formula & space group & system & functional & remark & EA [eV] & measured \\
\hline
In4Te2SeS & Pm & sheet, layer count 1 & vdW-DF & doubtful & 4.01 & - \\
Al2NP (11-20) & P3m1 & t_film = 3.5 Å & PBE+D3(BJ) & - & 3.07 & - \\
Sn2Ge2SeTe3 & Pm & sheet, 2 layers & LDA & doubtful & 3.87 & - \\
Cu2O & Pn-3m & (111) surface, 4.9 Å film & PBE+D3 & - & 4.41 & Cu2O (Pn-3m): electron affinity = 3.1 eV (approximate value) \\
InAlN2 & P3m1 & (11-20) surface, 5.0 Å film & PBE & - & 4.36 & - \\
Li2ClBr & P4/mmm & (110) surface, 5.3 Å film & PBE+D3(BJ) & - & 1.55 & - \\
gallium(II) telluride & R3m & sheet, 3-layer-thick film & PBE+D3(BJ) & doubtful & 4.11 & - \\
zinc-blende SiGe (110) & F-43m & film thickness: 4.0 Å, termination: H & HSE06@PBE & - & 2.55 & - \\
Sn2SeTe (11-20) & R-3m & t_film = 8.7 Å & PBEsol & - & 4.03 & - \\
LaLuS3 (100) & P2_1/m & t_film = 13.7 Å & PBE+D3(BJ) & - & 3.35 & - \\
SbInSeTe2 & - & neutral tellurium antisite on the selenium site in a sheet, supercell of 35 atoms & optB88-vdW & doubtful & 4.36 & - \\
W2MoS5Se & Cm & sheet, 2-layer-thick film & r2SCAN+D3(BJ) & doubtful & 4.39 & - \\